crystal  system  theory  remark  result
fluorine interstitial (F_i) in a-In-Ga-Zn-O with In:Ga:Zn = 2:2:1  site where it relaxes to a fluoride ion in the -1 charge state, F coordinated to Zn (1.96 Å) and In (2.10 Å), Fermi level at the CBM, relative to ½F2  HSE06  a learned potential made the glass; not checked against measurements; one site in one model  formation energy at charge -1 -3.33 eV
interstitial fluorine in low-density amorphous InGaZnO4 (5.53 g/cm³)  at a site where it rests at charge -1 as a fluoride ion, with F bonded to Zn at 1.99 Å, In at 2.22 Å, Zn at 2.25 Å, In at 2.52 Å, Fermi level at the conduction band minimum, against ½F2  HSE06 (relaxed in HSE06)  a learned potential made the glass; not checked against measurements; one site in one model  formation energy at charge -1 -3.34 eV
C2H5 adsorbed on the Si-terminated NiSi2(111) surface  -  rev-vdW-DF2  this method missed its lab check  formation energy referenced to gas-phase CH4 and H2 0.37 eV
interstitial hydrogen in amorphous indium gallium oxide (In:Ga = 2:1)  mean across sites, EF at CBM, reservoir ½H2  HSE06  a learned potential made the glass; not checked against measurements  formation energy at charge +1 -0.96 eV; formation energy in charge state -1 (hydride configurations only for charge -1) 1.35 eV
Mo(C6H6)(CO)2 on Mo(110)  -  RPBE//rev-vdW-DF2  the same calculation in rev-vdW-DF2 missed its lab check  formation energy w.r.t. Mo(s) + CH4(g) + H2O(g) + H2(g) 8.95 eV
CH3CC/γ-TiAl(110) (Al-terminated)  -  RPBE//rev-vdW-DF2  the same calculation in rev-vdW-DF2 missed its lab check  formation energy referenced to gas-phase CH4 and H2 3.62 eV
O2 molecule at an interstitial site in amorphous InGaZnO with an In:Ga:Zn ratio of 2:1:1  at a site beside a void where it rests at charge 0 as a triplet O2 molecule, with O bonded to In at 2.54 Å, In at 2.57 Å, and O bonded to no metal, Fermi level at the conduction band minimum, against O2 gas  DD-PBE0  a learned potential made the glass; not checked against measurements, and a related check on crystals missed; without dispersion; one site in one model  formation energy at charge 0 1.72 eV; formation energy at charge -1 0.42 eV
OSiO adsorbed on Ir(211)  -  rev-vdW-DF2  this method missed its lab check  ΔEf (vs. H2O(g), SiH4(g), H2(g)) -2.70 eV
CCCC on Si-terminated RhSi(011) (MnP prototype, axes b < a < c)  -  r2SCAN+rVV10//rev-vdW-DF2  the same calculation in rev-vdW-DF2 missed its lab check  formation energy referenced to gas-phase CH4 and H2 8.93 eV
O vacancy near the interface of SiO2 on polar GaN surfaces  a-SiO2/GaN(0001) Ga-face, interface 1, 2.5 Å into the a-SiO2, site bonded to 2 Si, EF = E_VBM(GaN), O2 molecule reference  r2SCAN  one site in one model; not checked against measurements  formation energy of the defect with charge q = +1 5.02 eV; formation energy of the defect with charge q = 0 5.37 eV
Ru(PF3)3 adsorbed on the Al-terminated RuAl(100) surface  -  rev-vdW-DF2  this method missed its lab check; some starts fell apart, so it may be short-lived  formation energy w.r.t. Ru(s) + HF(g) + PH3(g) + H2(g) -8.51 eV
RhHF5 adsorbed on Al/Rh-terminated RhAl(110)  -  optB88-vdW//rev-vdW-DF2  the same calculation in rev-vdW-DF2 missed its lab check; the surface itself rearranges; some starts fell apart, so it may be short-lived  formation energy (reference species: Rh(s), HF(g), H2(g)) -0.04 eV